Calculations on Pt3Si (#12) with RPBE//rev-vdW-DF2 (remark: not checked against measurements) yield a harmonic formation free energy at 200 °C of -0.509 eV per atom, a harmonic formation free energy at 300 °C of -0.510 eV per atom and a harmonic formation free energy at 400 °C of -0.511 eV per atom.
With optB88-vdW//rev-vdW-DF2, we obtain for Ti3Si (P42/n) (remark: not checked against measurements) a harmonic formation free energy at 200 °C of -0.452 eV per atom, a harmonic formation free energy at 300 °C of -0.451 eV per atom and a harmonic formation free energy at 400 °C of -0.449 eV per atom.
With rev-vdW-DF2, we obtain for Ti3B4 (Immm) (remark: not checked against measurements) a harmonic formation free energy at 200 °C of -0.944 eV per atom, a harmonic formation free energy at 300 °C of -0.939 eV per atom and a harmonic formation free energy at 400 °C of -0.935 eV per atom.
With rev-vdW-DF2, we obtain for rutile rhodium dioxide (remark: not checked against measurements; open d shells are described poorly without a U) a free energy of formation at 200 °C from solid rhodium and O2 gas at 1 bar, with harmonic phonons of -0.614 eV per atom, a free energy of formation at 300 °C from solid rhodium and O2 gas at 1 bar, with harmonic phonons of -0.549 eV per atom and a free energy of formation at 400 °C from solid rhodium and O2 gas at 1 bar, with harmonic phonons of -0.485 eV per atom.